Simulation summary

r²SCAN ΔSCF on r²SCAN+rVV10 geometries predicts that a C atom (in C6H17HfN2O; bonded to 2 H, N and C; one of 2 alike) of the adsorbed product of the step O-Hf(NEtMe)3* + H2O → O-Hf(NEtMe)2(OH)* + HNEtMe (earlier: Hf(NEtMe)4 binds at O-H and loses NEtMe as HNEtMe) on hydroxylated hexagonal La2O3(0001), with 10.0 OH per nm² (coverage 0.83 per nm²) (remark: not checked against measurements; one of several forms of this termination; the surface is metastable, as it has a lower form; the product may have lower forms) has an initial-state component of the C 1s CLS relative to C bonded to 2 H, N and C in gaseous TEMAH of -0.71 eV. r2SCAN meta-GGA predicts that interstitial O near the interface of amorphous HfO2 on amorphous In2O3 (1.7 Å into the amorphous HfO2 from interface 2, bonded to 2 In + 1 O at charge +2, bonded to 2 Hf + 1 In at charge -2) (remark: one site in one model; one charge is only metastable; the defect moves or rebonds away from this site; not converged with the cell's size; the same calculation in HSE06 missed its lab check) has a defect level (0/-1) above E_V of a-In2O3 of 1.67 eV. PBEsol on HSE06 geometries predicts that a pair made of a C-on-O substitution and a Cl-on-O substitution in monoclinic zirconia in #14 (charge -2, spin 1/2, on the O site with 4 Zr at a mean 2.21 Å and the O site with 3 Zr at a mean 2.09 Å, about C1 symmetry, nucleus: O with 4 Zr at 2.15 to 2.28 Å, 3.75 Å from the atom with the most spin) (remark: the sign means little, as η is near 1) has an electric quadrupole interaction constant eQV_zz/h of O-17 of -0.38 MHz. HSE06 hybrid DFT gives an N vacancy with added O near the interface of Si3N4 on the polar faces of GaN (1.4 Å from the N-face GaN (000-1) interface (interface 2) into the amorphous Si3N4) (remark: one site in one model) a net spin moment of the cell at charge -1 of 0.00 μ_B, a minimum bond length at the O atom (O–Si bond), charge state -1 of 1.601 Å and an IAO charge of the O atom, charge state -1 of -0.92 e. HSE06 hybrid DFT predicts that Y/W co-substituted HfO2 (monoclinic, P21/c) with cation fractions of 6.25% and 3.12%, respectively (0 GPa, Hf29Y2WO64 quasirandom supercell, single configuration) has a mean static k value at fixed strain of 17.7, a lowest principal low-frequency permittivity at constant strain, electronic plus ionic of 14.6, an intermediate principal value of the clamped static dielectric tensor of 18.3 and an ε_max^S (static, largest principal value) of 20.3. r²SCAN ΔSCF on r²SCAN+rVV10 geometries predicts that a surface Co atom (bonded to 2 H and 9 Co; 0.1 Å above the adsorbate-free surface's top heavy atom) beside the adsorbed product of the step H2 → H* + H* (H2 dissociates at a bond to H) on uncovered (0001) face of cobalt (coverage 1.19 × 10¹⁴ cm⁻²) (remark: the product may have lower forms; about the mean of a spin-split line) has a Co 2p3/2 BE shift from the substrate signal of -0.04 eV, an initial-state contribution to the substrate-referenced cobalt 2p3/2 binding-energy shift of -0.07 eV and a core-hole screening contribution to the Co 2p3/2 BE shift relative to the substrate signal of 0.03 eV. DFT (PBEsol) predicts that monoclinic (P21/c) Hf0.75Zr0.25O2 with Ca on 3.12% of the cation sites and compensating vacancies on 1.56% of the O sites (stress-free, one quasi-random Hf23Zr8CaO63 cell) (remark: not checked against measurements) has an average high-frequency dielectric constant ε_∞ of 4.97. r²SCAN+rVV10 predicts that the reaction Te-O + H2O → Te-OH + H-O of one molecule with one Te-O bond in amorphous TeO2 (at one 1.86 Å bond picked as typical, with the attacked Te bonded to 4 O, and the leaving O to 2 Te at an angle of 156° to the bond) (remark: this method missed its lab check on reaction energies; a learned potential made the glass) has a reaction free energy (25 °C, 1 bar of each gas) of 0.77 eV, a reaction free energy (400 °C, 1 bar of each gas) of 1.43 eV and a reaction free energy (900 °C, 1 bar of each gas) of 2.27 eV. HSE06-D3(BJ)//r²SCAN+rVV10 with a ωB97M-V cluster correction predicts that the reaction O-H* + ZrCp(NMe2)3 → O-Zr(NMe2)3* + CpH (first ligand exchange) on (101) face of α-cristobalite (SiO2) bearing 4.9 single silanols (≡Si–OH) per square nanometre (simulation cell of area 1.63 nm²) (remark: r2SCAN+rVV10 missed its lab check on barriers; a barrierless path may exist; a higher saddle may lie on the way) has a ΔE‡ relative to the adsorbed reactants of 1.03 eV and an E_TS relative to the separated reactants of -0.08 eV. detailed balance with unit sticking on r²SCAN+rVV10//rev-vdW-DF2 gives Al(CH3CH(CH2)CH3)3 adsorbed on Al/Cu-terminated θ-CuAl2(101) (remark: the same calculation in rev-vdW-DF2 missed its lab check on binding energies; some starts fell apart, so it may be short-lived) a log10(k_d/s⁻¹) for desorption at 200 °C of 6.1, a log10(k_d/s⁻¹) for desorption at 300 °C of 8.1 and a log10(k_d/s⁻¹) for desorption at 400 °C of 9.5. r2SCAN meta-GGA predicts that a pair made of a Ti-on-Ga substitution and a Zn-on-Ga substitution in monoclinic gallium oxide (defect charge 0, Ga site with CN = 6, host d(Ga–O) = 1.94–2.07 Å) (remark: such values missed their lab check, which had only other elements) has a Ga 2p binding energy shift relative to defect-free bulk in the initial-state approximation (single atom 2.7 Å from the defect centre) of -0.03 eV, a Ga 2p binding energy shift relative to defect-free bulk in the initial-state approximation (single atom 4.0 Å from the defect centre) of -0.13 eV, a Ga 2p binding energy shift relative to defect-free bulk in the initial-state approximation (single atom 4.5 Å from the defect centre) of -0.24 eV and a Ga 2p binding energy shift relative to defect-free bulk in the initial-state approximation (single atom 4.6 Å from the defect centre) of 0.13 eV. LAK on r²SCAN geometries predicts that an O atom (bonded to 3 In and 1 Zn; 3.07 Å from the defect) at an O vacancy holding one H (charge -1; as H on metal; the missing O was bonded to 1 In, 1 Ga and 2 Zn; nearest metals Zn at 1.6 Å, Ga at 1.7 Å, Zn at 2.0 Å, In at 2.6 Å and Zn at 3.2 Å) in amorphous indium gallium zinc oxide with an atomic ratio of In:Ga:Zn = 4:2:3 (remark: such values missed their lab check; a learned potential made the glass; it may ionize in a larger cell; metals trap two of the electrons, and in HSE06 such forms are almost never as stable as charge +1) has a ¹⁷O quadrupole coupling constant (C_Q) of 2.55 MHz. optB88-vdW//rev-vdW-DF2 predicts that the reaction Ru(Me-amd)2(CO)2* → Ru(CH3NC(CH3)NCH2)(Me-amd)(CO)2* + H* on Ru(0001) precovered with 12.6 Si per nm² (1.59 nm² cell, Me-amd: N,N'-dimethylacetamidinate) (remark: this method puts whole depositions too far uphill; the surface itself rearranges; an adsorbed state may be short-lived; the layer rearranges into a higher form than its reference, and a lower one may exist; the layer has a lower arrangement that the search missed; the search may have missed a lower arrangement of the layer) has a ΔE_rxn (species adsorbed separately) of -2.13 eV. r²SCAN with half a core hole predicts that an O atom (neighbours Zn at 1.91 Å (which has 4 O), In at 2.07 Å (5 O), In at 2.15 Å (4 O); 3.46 Å from the defect) at an O vacancy (charge 0; the missing O was bonded to 3 In and 1 Zn; nearest metals In at 1.9 Å, In at 2.2 Å, Zn at 2.5 Å, In at 2.6 Å and Ga at 3.2 Å) in amorphous indium gallium zinc oxide with an atomic ratio of In:Ga:Zn = 4:1:1 (broadened by 1 eV, energy scale aligned to the experimental peak of ZnO) (remark: not checked against measurements; a learned potential made the glass) has a X-ray absorption cross-section σ at O K-edge peak 1 of 3 of 0.94 Mb, a σ_peak (O K-edge, 2nd of 3 peaks) of 1.03 Mb and an oxygen K-edge X-ray absorption cross section at peak 3 of 3 of 0.70 Mb. rev-vdW-DF2 gives an atomic F overlayer on Mo(111) (9.7 × 10¹⁴ F atoms/cm²) (remark: this method missed its lab check on pure metals) an average F adsorption energy referenced to gaseous HF less half a H2 molecule, negative if exothermic of -1.41 eV. LAK with a full core hole on r²SCAN geometries gives an O atom (neighbours Ga at 1.84 Å (which has 4 O), Ga at 1.87 Å (4 O), Ga at 2.04 Å (6 O)) in amorphous In-Ga-Zn oxide (In:Ga:Zn = 1:4:1) (defect-free, quenched sample 3, 1 eV broadening, energy scale calibrated to ZnO's measured peak) (remark: such values missed their lab check; a learned potential made the glass) an E_onset (O K-edge, σ = 0.25 Mb) of 532.52 eV, an O K-edge absorption centroid position in the 528–548 eV window of 538.75 eV, an O K-edge XANES peak energy (peak 1 of 2) of 536.0 eV and an O K-edge XAS peak position (peak 2 of 2) of 538.9 eV. LAK on r²SCAN geometries predicts that an O atom (bonded to 3 Ga; 2.86 Å from the defect) at an O vacancy holding one H (charge +1; as H on metal; the missing O was bonded to 2 Ga and 1 Zn; nearest metals Ga at 1.6 Å, Zn at 2.3 Å, Ga at 2.8 Å, Ga at 2.8 Å and Ga at 3.2 Å) in amorphous Ga-Zn oxide (Ga:Zn = 5:1) (remark: such values missed their lab check; a learned potential made the glass) has a ¹⁷O quadrupole coupling constant (C_Q) of 5.70 MHz. ωB97X-D3(BJ) gives the gas-phase oxidative-addition pathway from RuCl4 + N2H4 to Ru(NH2)2Cl4 (remark: spin-contaminated; a species has a lower, rearranged form; the path may end in a higher isomer of the product) a charge on the ruthenium centre in the product by Hirshfeld partitioning of 0.56 e. r²SCAN on r²SCAN+rVV10 geometries predicts that a C atom (bonded to 2 H, C and Al; one of 3 alike) of intact adsorbed AlEt3 on Si(100)-(2×1) with every dimer capped by one NH2 and one H, the NH2 groups aligned on one side of the row (coverage 0.85 × 10¹⁴ cm⁻²) has a Bader charge on C in the ground state of -0.63 e, a QTAIM charge of C in the presence of the core hole, including the hole's charge of -1.30 e, a number of electrons gained by the adsorbate on core-hole formation from Bader analysis, which overestimates the charge transfer of 0.08 and a max–min spread in initial-state C 1s chemical shifts among like atoms of 0.22 eV. r²SCAN molecular dynamics gives the recoil ejection of AlBr from the surface of Br/Al(110) at a coverage of 2.2 atoms/nm² (AlBr with 7 Al-Al bonds to the surface given a translational kick straight out along the normal, its Al starting 2.31 Å under the highest atom, in a 0.90 nm² cell at 0 K) (remark: this method missed its lab check on differences between elements' cohesive energies; the threshold for a recoil of one of its atoms alone could be quite different) a recoil energy at the ejection threshold of 2.72 eV and a ratio of threshold recoil energy to frozen-atom removal energy of 1.12. r²SCAN+rVV10 gives a C atom (in C2H5S; bonded to 2 H, C and S) of reacted EtSH (split into C2H5S (on Al) and H (on O)) on bare non-crystalline Al2O3 (coverage 0.90 × 10¹⁴ cm⁻²) (remark: one small patch, and a learned potential made the glass; other products may be lower) a d_C-H of 1.09 Å, a bonded C–C distance of 1.52 Å, a d_C-S of 1.84 Å and a vertical distance above the highest heavy atom of the adsorbate-free surface of 2.3 Å. DD-PBE0 on HSE06 geometries predicts that a pair made of C on the Si site and a F-on-C substitution in 4H-silicon carbide in #186 (4H polytype, charge +2, spin 1/2, on the hexagonal site of Si and the quasi-cubic site of C, about Cs symmetry, nucleus: F with 2 Si at 1.89 Å, part of the defect, 2.7 Å from the atom with the most spin) has a Fermi contact hyperfine constant for ¹⁹F of 528 MHz, a ¹⁹F dipolar hyperfine coupling T (A∥ = A_iso + 2T) of 6.38 MHz and a net unpaired spin inside the atomic Voronoi polyhedron of 0.028 electrons. PBEsol on rescaled r²SCAN geometries gives a freestanding NW (wire axis ∥ [100], D = 1.05 nm) of tetragonal Al3Hf in #139 (Al3Ti-type (D022), 20 atoms per axial period, composition Al15Hf5) (remark: partly reconstructed from the ideal cut) a DOS at E_F of 0.613 states/(eV atom). harmonic transition-state theory on optB88-vdW//rev-vdW-DF2 predicts that the dissociation of adsorbed CH3C into adsorbed CH3 and adsorbed carbon on the Ni/Si-terminated NiSi(010) surface (axis setting b < a < c) (remark: the same calculation in rev-vdW-DF2 missed its lab check on barriers; the barrier may be too low, as DFT didn't follow the whole path) has a log10 of the rate constant of the forward reaction in s⁻¹ at 200 °C of -0.8, a log10 of the rate constant of the forward reaction in s⁻¹ at 300 °C of 1.6, a log10 of the rate constant of the forward reaction in s⁻¹ at 400 °C of 3.3 and a base-10 logarithm of the per-site reverse rate constant in s⁻¹ at 300 °C and unit coverages of 2.2. r²SCAN+rVV10 predicts that the etch step (*Ge)2(*SiH)Ge• + CH3F(g) → (*Ge)2(*SiH)GeF + CH3(g) (the dangling bond taking F from CH3F) on Si0.5Ge0.5(100)-(2×1):H (one H per dimer atom) (in-plane cell area of 1.22 nm²) (remark: this method missed its lab check on barriers; one random arrangement of the alloy; semilocal DFT tends to lower or remove radicals' barriers) has a reaction barrier measured from the adsorbed initial state of 1.06 eV, a barrier height relative to the separated reactants of 0.81 eV, a reverse barrier from the adsorbed products of 1.02 eV and an overall barrier height (greatest energy of any state above any preceding one, desorption steps included) of 1.06 eV. HSE06-D3(BJ)//r²SCAN+rVV10 predicts that the etch step *AsH2 + *AsH → *As + AsH3(g) (AsH3 forming from AsH2 and a neighbouring AsH; once the site has reacted with 3 HCl) on bare (110) surface of GaAs (in-plane cell area of 1.35 nm²) (remark: its k-points omit Γ, so the gap may be too wide; the initial surface may have a lower form) has a calculated band gap of the thin slab before the reaction step, including surface states of 2.07 eV, an E_HOMO − E_vac of the slab before reaction of -6.28 eV and a lowest unoccupied level of the slab relative to the vacuum level before reaction of -4.21 eV. r²SCAN+rVV10 gives Ho-doped monoclinic HfO2 (P21/c) with Ho on 12.5% of cation sites and charge-compensating vacancies on 3.12% of O sites (0 GPa, Hf28Ho4O62 quasirandom supercell, single configuration) an effective coordination number (ECN) of Ho of 6.6, an average first-shell bond length of Ho of 2.274 Å, an effective coordination number (ECN) of Hf of 6.5, an average first-shell bond length of Hf of 2.120 Å, an effective coordination number (ECN) of O of 3.4 and an average first-shell bond length of O of 2.133 Å. r2SCAN meta-GGA predicts that one excess Mn atom in organosilicate low-k dielectric (SiCOH) with 1/4 of bridges as CH2 (net charge +1, mean of the cells) (remark: not checked against measurements; the glass is a bond-switching model; an electronic state is unsure; a lower path may be missing) has a barrier to diffuse 10 Å from its lowest-energy site of 0.87 eV. HSE06 hybrid DFT gives a vanadium-on-Al substitution in w-aluminum nitride (net spin moment: 0 μB for charge +2, 1 μB for charge +1) (remark: such barriers missed their lab check, and real ones can be far lower) a classical activation energy for hole capture at charge +1, from the CC diagram of 0.11 eV and a Marcus-theory energy barrier to hole capture, initial charge +1 of 0.09 eV. r²SCAN+rVV10 gives TaCl5(ads) on clean Ta(110) (undissociated, 0.81 molecules/nm²) (remark: this method missed its lab check; at best metastable, as a reacted form is lower in r2SCAN+rVV10) an adsorption energy, defined as E(adsorbate/surface) − E(surface) − E(free adsorbate) of -5.72 eV. binary-encounter-Bethe (BEB) theory on G0W0 levels//ωB97X-D3(BJ) predicts that gaseous InMe2(NEtMe) (name: (ethylmethylamido)dimethylindium) (remark: this method missed its lab check) has a maximum total electron ionization cross section σ_max of 23.2 Å². r2SCAN meta-GGA gives a Ga atom (bonded to 4 O; 3.48 Å from the defect) at an O vacancy holding one H (charge -1; as H on metal; the missing O was bonded to 3 In and 1 Ga; nearest metals In at 1.9 Å, Ga at 2.1 Å, In at 2.1 Å, In at 2.6 Å and In at 3.3 Å) in In-Ga-O in the amorphous phase (In:Ga at. ratio 2:1) (remark: not checked against measurements; a learned potential made the glass; the structure isn't a minimum in HSE06; it may ionize in a larger cell; metals trap two of the electrons, and in HSE06 such forms are almost never as stable as charge +1; without the cell's charged background, about 0.2 eV higher per unit of positive charge; with the core hole its sign may differ) an initial-state Ga 1s core-level shift (CLS) from the mean Ga binding energy in the defect-free film of 0.18 eV and an initial-state Ga 1s core-level shift (CLS) from the same atom's binding energy in the pristine structure of 0.10 eV.